Calculated properties

Q: What does HSE06 hybrid DFT give for Rb2ZrI3Br3 (R-3m) (under an applied pressure of 3 GPa)?
A: The average volume per atom is 34.4 Å3/atom.

Q: What does vdW-DF-cx give for SiF4 (I-43m)?
A: The Voigt-Reuss-Hill Poisson ratio ν_VRH is 0.290.

Task: estimate the HSE06 hybrid DFT result for the W-Al compound WAl5 (R32) (biaxially strained by -2% in the (10-10) plane).
Answer: average volume per atom 14.8 Å3/atom

Q: What does DFT (PBEsol) give for Cr6Al2GaB6 (chromium aluminum gallium boride) (C2/m) (biaxially strained by +1% in the (100) plane)?
A: The mean density of states in a window of roughly ±0.4 eV centred on EF is 0.601 states/eV per atom, the strain-induced change in total energy is 2.724 meV/atom and the average of the two in-plane principal stresses (tension taken as positive) is 5.226 GPa.

Task: estimate the DFT (PBEsol) result for CaCrCoC2 (calcium chromium cobalt carbide) (I-4m2) (parallel spin alignment) (remark: doubtful).
Answer: net magnetic moment μ 0.07 μ_B/atom

Task: estimate the r²SCAN+D3(BJ) result for HfZrSeO5 (Pm) (-1% uniaxial strain along [010]).
Answer: electron effective mass 0.55 m_e

Q: What does DFT-LDA give for wurtzite InN (P63mc) (+1.5% biaxial strain in the (0001) plane) (remark: doubtful: the gap is so narrow that the bands may be crossed or inverted)?
A: The calculated lowest direct band-gap energy E_dir is 0.043 eV.
When unstrained InN (P63mc) is measured, the band gap is 0.7 eV (300 K, direct).

Q: What does MACE-MPA-0 (machine-learned potential) give for CuInSn2O6 (R3)?
A: The C44 is 34.37 GPa, the Voigt-Reuss-Hill Poisson ratio ν_VRH is 0.321, the polycrystalline longitudinal sound velocity is 5.119 km/s, the transverse wave speed cT in a polycrystalline solid is 2.627 km/s and the elastic Debye temperature θD is 374.6 K.

Q: What does WC give for Sr2Ca2Sb2Se (I4/mmm)?
A: The average volume per atom is 33.9 Å3/atom.

Task: estimate the PET-MAD-S 1.6 (machine-learned potential) result for PbHg4S2Se3 (Imm2) (remark: without LO-TO splitting).
Answer: maximum zone-center phonon frequency (no LO-TO splitting) 237 cm^-1

Task: estimate the r2SCAN meta-GGA result for La2AlSi (lanthanum aluminum silicide) (Amm2) (biaxially strained by -4.5% in the (010) plane).
Answer: lattice parameter along the a axis 6.640 Å, b 4.824 Å, c-axis length 12.98 Å, theoretical density 5.320 g cm⁻³, mean nearest-neighbour (NN) spacing 2.827 Å and minimum first-shell coordination distance d_min of Al 2.547 Å

Q: What does HSE06 hybrid DFT give for PbGe3 (lead germanide) (P-4m2)?
A: The mean density of states in a window of roughly ±0.2 eV centred on EF is 0.040 states/eV per atom.

Task: estimate the HSE06 hybrid DFT result for In5AlAs2P4 (P1) (+1% (010) biaxial strain, out-of-plane dimension fixed).
Answer: electron effective mass 0.09 m_e

Q: What does r2SCAN meta-GGA give for CoRh3As4S4 (R3)?
A: The electron effective mass is 0.55 m_e.

Q: What does r2SCAN meta-GGA give for the Co-Pt-Cu compound Co3PtCu4 (P2/m) (biaxially strained by -0.8% in the (001) plane)?
A: The distance from Pt to its farthest first-shell neighbor is 2.620 Å and the lattice strain Δd/d0 of the (001) planes is 1.313 %.

Q: What does DFT (PBEsol) give for Na2SnI4 (sodium tin iodide) (Cmmm)?
A: The electron effective mass is 0.43 m_e.

Q: What does HSE06 hybrid DFT give for Co3N (cobalt nitride) (P6_322) (biaxially strained by -1% in the (11-20) plane)?
A: The calculated E_gap is 0.00 eV.

Task: estimate the r2SCAN meta-GGA result for MgGeIn2Sb2O8 (Cm) (on the lattice of MgGeAl2In2O8).
Answer: calculated lowest direct band-gap energy E_dir 1.830 eV

Q: What does DFT (PBEsol) give for the Nb-Mo-Ni-Al compound NbMoNi3Al3 (Pmm2)?
A: The average volume per atom is 13.2 Å3/atom.

Q: What does DFT (PBEsol) give for the Fe-Ni compound Fe3Ni5 (R-3m) (biaxially strained by +0.8% in the (0001) plane)?
A: The mean density of states in a window of roughly ±0.2 eV centred on EF is 0.897 states/eV per atom, the spin polarization near the Fermi level is -53.50 %, the highest spin magnetic moment among all atomic sites is 2.517 μB, the strain-induced change in total energy is 1.864 meV/atom and the average of the two in-plane principal stresses (tension taken as positive) is 3.530 GPa.

Task: estimate the AM05 result for the V-Pt compound V2Pt3 (Cmcm) (remark: doubtful: it includes the strain energy of another functional's geometry).
Answer: formation energy from the elements -0.52 eV per atom

Task: estimate the DFT (PBEsol) result for SrAsP2 (P-1) (remark: doubtful).
Answer: static dielectric constant 17.3

Task: estimate the GW (G0W0 from HSE06) result for Ge4SeTe3 (Pm) (uniaxial strain ∥ [100]: +0.8%).
Answer: calculated E_gap 0.26 eV

Q: What does DFT-LDA give for CuFeCoSnGe (Pmma) (parallel spin alignment) (remark: doubtful)?
A: The average volume per atom is 13.3 Å3/atom.